r2SCAN gives FeS₆Ta₂ (space group P3̄1m, trigonal) a volume of 20.8 Å³ per atom.
r2SCAN predicts that Dy₅S₄ (space group R3̄m, rhombohedral) has a volume of 22.5 Å³ per atom.
r2SCAN gives InLa₄Mg₃ (space group Fmm2, orthorhombic) (NM calculation) a volume of 31.1 Å³ per atom.
r2SCANh gives La3BiO7 (space group Cmcm) a volume of 15.9 Å³ per atom.